First-principles data

| crystal | symmetry | functional | density of states N(E) averaged over approximately EF ± 0.2 eV [states/eV per atom] | Fermi-surface average of vF [10⁵ m/s] |
|---|---|---|---|---|
| Nb2PAs | P-6m2, #187 | r2SCAN | 0.392 | 3.137 |